{"compound": "ZrTiZn", "space_group": "I4mm", "method": "r²SCAN", "volume per atom [Å^3/atom]": 18.2}
{"compound": "Zn2Ge2P3As", "space_group": "C2", "method": "GGA-PBEsol", "formation energy per atom [eV atom⁻¹]": -0.19}